At the PBEsol+D3(BJ) level, neutral V<sub>In</sub> in Ga<sub>3</sub>InN<sub>4</sub> [P-4m2, tetragonal] (calculated in a cell of 32 atoms) shows a total spin moment m<sub>s</sub> of the cell of 2.962 μB and a largest local spin magnetic moment μ<sub>spin</sub> of 0.446 μB.

At the DFT (r2SCAN) level, Cd substituting for In in Cu5In [P-62m] (1 in 6) shows a density of states within about 0.4 eV of the Fermi energy of 0.256 states/eV per atom.

At the hybrid DFT (HSE06) level, the (100) face of AcHO<sub>2</sub> [P2<sub>1</sub>/m, monoclinic] (4.3 Å slab) shows a surface formation energy of 0.5 J m-2.

According to DFT (r2SCAN), the (10-11) surface of LaC8 [P6/mmm] (6.3 Å film) has an avg. NN distance r<sub>NN</sub> of 1.530 angstrom, a film thickness t from the outermost nuclear positions of 4.215 angstrom and a shortest interatomic distance d<sub>min</sub> of 1.418 angstrom.

According to DFT (r2SCAN), Al substituting for Zn in PdAgZnIn [F-43m] (1 in 8) has a unit cell dimension a of 6.440 angstrom, a mean distance between the dopant and its 8 nearest neighbours of 2.750 angstrom and a relative change in volume per atom of 0.257 %.

At the DFT-PBEsol level, Ba2CuAg3O4 [C2/m] shows a volume of 18 Å3/atom.

At the DFT (r2SCAN) level, Ta<sub>4</sub>HfC<sub>4</sub> [I4/m, tetragonal] shows a mass per unit volume of 14.00 g/cc, an avg. NN distance r<sub>NN</sub> of 2.134 angstrom, a unit cell dimension a of 7.122 angstrom, a length of lattice vector c of 4.444 angstrom and a mean bond length at the C site for 6-fold coordination of 2.224 angstrom.

According to PET-OMat-S (machine-learned potential), neutral V<sub>Yb</sub> in Cu<sub>2</sub>Yb [P6<sub>3</sub>/mmc, hexagonal] (36-atom host supercell, Yb-rich regime) has an energy of formation of 1.2 eV.

According to DFT (LDA), the (010) surface of Ga3Al2N2Sb3 [Cm] (3.8 Å film) has a calculated VBM–CBM gap of 1.6 eV.

At the mBEEF level, neutral V<sub>W</sub> (site 3 of 3) in Rh<sub>5</sub>W<sub>3</sub> [Amm2, orthorhombic] (32-atom host supercell, Rh-rich regime) (remark: doubtful: it includes the strain energy of another functional's geometry) shows an energy of formation of 1.8 eV.

At the DFT-PBEsol level, SrHOI [P6<sub>3</sub>mc, hexagonal] shows a volume of 22 Å3/atom.

At the DFT-PBEsol level, In<sub>Zr</sub> in Zr<sub>2</sub>Si [I4/mcm, tetragonal] (sublattice concentration 1/16) shows a density of states within about 0.4 eV of the Fermi energy of 0.625 states/eV per atom.

At the hybrid DFT (HSE06) level, mullite-type Al<sub>4</sub>Bi<sub>2</sub>O<sub>9</sub> shows a calculated maximum bandgap in the neighbourhood of the Fermi energy of 4.120 eV and a calculated HOMO-LUMO gap of 4.120 eV.

According to HSEsol, neutral vanadium on the Al site in AlV<sub>2</sub>N [R-3m, rhombohedral] (calculated in a cell of 28 atoms) has a density of states within about 0.4 eV of the Fermi energy of 0.590 states/eV per atom.

According to DFT-PBEsol, the (001) surface of EuIrSn2 [Cmcm] (15.0 Å film) has a workfunction of 4.0 eV.

At the MACE-MPA-0 (machine-learned potential) level, the (010) face of Zr<sub>6</sub>C<sub>5</sub>O [C2/m, monoclinic] (4.9 Å slab) shows a surface formation energy of 3.6 J m-2.

At the hybrid DFT (HSE06) level, PbBaCl<sub>4</sub> [P4/mmm, tetragonal] shows a volume of 31 Å3/atom.

At the hybrid DFT (HSE06) level, Sr<sub>Ba</sub> in AgMg<sub>3</sub>Ba<sub>2</sub> [R-3m, rhombohedral] (sublattice concentration 1/8) shows a density of states within about 0.4 eV of the Fermi energy of 0.741 states/eV per atom.

At the HISS level, a 2D sheet of Sb<sub>6</sub>SSe<sub>3</sub>Te<sub>5</sub> [Cm, monoclinic] (thickness 1 layer) shows a calculated smallest valence-to-conduction band gap at the same k-point of 1.339 eV.

At the DFT (r2SCAN) level, Ru5Co3 [P3m1] shows a magnetic moment per atom of 0.7 μB/atom.

According to r2SCAN-L, a neutral Pd-on-Mg antisite in MgZrPd2 [P4/mmm] (32-atom cell, from the pure elements) (remark: doubtful: it includes the strain energy of another functional's geometry) has an energy of formation of 0.2 eV.

At the DFT (LDA) level, a 2D sheet of IrSF [P3m1, trigonal] (2-layer-thick film) (remark: doubtful) shows an ionisation energy of 4.8 eV.

At the DFT-PBEsol level, the (110) surface of MgRh2Si [Fm-3m] (4.2 Å film) (remark: doubtful) shows a density of states within about 0.2 eV of the Fermi energy of 0.482 states/eV per atom.

According to DFT-PBEsol, the (101) face of Ni<sub>2</sub>La<sub>2</sub>O<sub>5</sub> [P4<sub>2</sub>/m, tetragonal] (8.3 Å slab) (remark: doubtful: the cell isn't fully relaxed) has an electron affinity (EA) of 3.8 eV.